With LAK, we obtain for the barium lead tin oxide BaPbSn2O6 (space group P4/mmm) (remark: doubtful) a hole mass (harmonic mean over directions) of 1.458 m_e. Calculations on ordered In0.75Ga0.25Se0.75S0.25 (space group P3m1) (+1% biaxial strain in the (0001) plane, other dimensions held) with PBE+D3(BJ) (remark: doubtful: the gap is so narrow that the bands may be inverted) yield a hole mass (harmonic mean over directions) of 0.114 m_e.